DFT results

At the r²SCAN level, Dy2Sc3S6 [C2/m] shows a bulk modulus of 85 GPa.

At the r²SCAN+rVV10 level, Sc3GeN2 [P63/mmc] shows a mass density of 4.69 g/cm^3, an energy relative to competing phases of 47 meV per atom, an E_coh of 6.15 eV/atom and a N(E_F) of 0.18 per eV per atom.

Experimentally, Ca2CuO3 (Immm) has a density of 4.28 g/cm³ (single crystal, directly measured density). At the r²SCAN level, dicalcium cuprate (Ca2CuO3) [Immm] shows a mass density of 4.28 g/cm^3, an energy relative to competing phases of -7 meV per atom and an E_coh of 5.18 eV/atom.

At the r²SCAN level, the (110) surface of FePt2Cu [I4/mmm] shows an electron work function of 4.63 eV.

According to r²SCAN+rVV10, the (010) surface of Zr3AlN [Cmcm] has a surface energy γ of 2.24 J/m².

At the r²SCAN level, Y2ZrCo2 [Immm] shows a mean atomic volume of 20.7 Å³/atom.

According to r²SCAN, FeSi15(CN2)8N16 [P1] has an enthalpy of formation of -0.69 eV/atom.

At the r²SCAN level, the (001) surface of Sr2InN [Cmcm] shows an electron work function of 2.80 eV.